Computed values

According to r2SCAN, MgCd2Te3 (space group Cc) has a volume of 34.7 Å³ per atom. According to r2SCAN, Ba6ThO8 (space group Fm-3m) has a density of 5.93 g/cm³, an energy above competing phases of 32 meV/atom and a cohesive energy of 5.75 eV/atom. At the r2SCAN+rVV10 level, CsCdAuS2 (space group Cmme) shows a net magnetic moment of 0.00 μB per atom. At the r2SCAN+rVV10 level, the (021) surface of TaPt3 (space group Pmmn) shows a surface energy of 2.61 J/m². At the r2SCAN+rVV10 level, thallium hexachlorostannate (space group Fm-3m) shows a calculated band gap of 2.81 eV. According to r2SCAN+rVV10, the (10-14) surface of Ni2V4O9 (space group P-3c1) has a work function of 4.71 eV. At the an optimally tuned hybrid (PBE-based) level, SrPb3S4 (space group Cmmm) shows a tuned share of exact exchange at short range of 25.5 % and a spread of the Wannier function that it's tuned on of 3.71 Å². At the HSE06 level, CaBi2Te4 (space group R-3m) shows a calculated least direct gap of 1.25 eV and a calculated band gap with spin-orbit coupling of 0.13 eV.